| compound | space group | case | functional | remark | isotropic part of the nitrogen-14 hyperfine tensor [MHz] | ¹⁴N anisotropic hyperfine constant b (A∥ = a + 2b) [MHz] | ¹⁴N NQCC [MHz] | ∫(ρ↑ − ρ↓) dV over the atom's Voronoi cell [electrons] |
|---|---|---|---|---|---|---|---|---|
| wurtzite AlN | P6<sub>3</sub>mc, #186 | Li-Mg pair (Li<sub>Al</sub>–Mg<sub>Al</sub>), charge -1, spin 1, about Cs symmetry, nucleus: N with 3 Al at 1.82 to 1.85 Å and 1 Li at 1.92 Å, 3.23 Å from the atom with the most spin, mean of 2 alike | PBEsol on HSE06 geometries | - | 2.29 | 2.38 | -0.51 | 0.118 |
| zinc-blende BN | - | Si atom occupying a B lattice site, charge 0, spin 1/2, about C3v symmetry, nucleus: N with 4 B at 1.57 Å, 4.67 Å from the atom with the most spin | DD-PBE0 on HSE06 geometries | this charge is never the stable one; the cell is far too small for this state | 13.9 | 0.02 | -0.04 | 0.004 |
| wurtzite GaN | - | Fe-S pair (Fe<sub>Ga</sub>–S<sub>N</sub>), charge +1, spin 5/2, about C3v symmetry, nucleus: N with 1 Fe at 1.93 Å and 3 Ga at 1.94 to 1.96 Å, 1.93 Å from the atom with the most spin, mean of 3 alike | PBEsol on HSE06 geometries | - | 3.12 | 0.85 | -1.01 | 0.221 |